DFT results

| crystal | space group | system | theory | calculated smallest direct gap [eV] | expt. |
|---|---|---|---|---|---|
| trigonal Ga2TeS | P-3m1, No. 164 | strained +2.25% in shear between [1-100] and [0001] | SOGGA11 | 1.033 | - |
| rhombohedral MgZn4S3Se2 | R3m, No. 160 | - | DSH | 3.292 | - |
| Cd3PBrI2 | Pm | - | rMGGAC | 2.305 | - |
| cubic Mg2GeO4 | Fd-3m, No. 227 | uniaxial strain ε = +3% along [001] | GLLB-SC | 6.113 | Mg2GeO4 (spinel, Fd-3m): optical gap 5.1 eV (film, spectroscopic ellipsometry) |